First-principles data

We ran r²SCAN on a (010) film of Ni3AsS (about 13 Å thick (on the ordered crystal's own axes), with O for the outermost S) and found that its density of states within about 0.2 eV of the Fermi energy is 0.799 states/eV per atom.

When a nickel-on-cobalt substitution (NiCo) in tetragonal InCoRhTi (space group I4̄m2) (site fraction 1/8) is calculated with PET-OMat-S (machine-learned potential), the substitution energy is -0.09 eV.

In experiments on bulk LuPO4 (I41/amd), the band gap is 8.3 eV. We ran HSE on the scheelite LuPO₄(001) surface (8.2 Å thin film) and found that its calculated band gap E_g is 6.63 eV.

We ran HSE on the (100) surface of TaRuRhGe (space group I-4m2) (6.0 Å film) and found that its density of states within about 0.2 eV of the Fermi energy is 0.557 states/eV per atom.

When triclinic ordered BTe₀.₂₅Se₀.₇₅S (space group P1) is calculated with r²SCAN+D3(BJ), the atomic volume is 23.7 Å3/atom.

When a (100)-cut slab of Al₂InZn₂ (roughly 10 angstroms thick, using the ordered phase's crystallographic axes) is calculated with HSE, the E_vac − E_F is 4.45 eV.

We ran Stillinger-Weber (force field) on the orthorhombic Zn₃STe₂(010) surface (space group Imm2) (12.4 Å thin film) and found that its specific surface energy is 0.77 J m⁻².

We ran PBEsol+D3(BJ) on a nitrogen-on-oxygen substitution (NO) (2-fold site) in triclinic Ag₃AsO₄ (space group P1̄) (site fraction 1/16) (remark: doubtful: the moment doesn't fit the electron count, so bands are partly filled on this k-mesh) and found that its net μ_spin per cell is 0.859 μB and its highest spin moment of any atom is 0.180 μB.

We ran HSE on the rhombohedral AlPdSrBa(112̄0) surface (space group R3m) (11.0 Å thin film) and found that its E_vac − E_F is 2.71 eV.

When tetragonal VTlCs₂Se₄ (space group I4̄2m) is calculated with GGA-PBEsol (remark: doubtful), the harmonic average of the effective mass of holes over crystal directions is 1.260 mₑ.

When the neutral oxygen vacancy (VO) in orthorhombic BaP₂O₄H₄ (space group Ccce) (44 atoms/cell) is calculated with HSE06+D3(BJ), the calculated maximum gap around the Fermi energy is 4.806 eV and the calculated HOMO-LUMO gap is 4.806 eV.

When tetragonal Cd₂BeSeTe₂ (space group I4̄m2) is calculated with r²SCAN, the harmonic average of the effective mass of holes over crystal directions is 0.273 mₑ.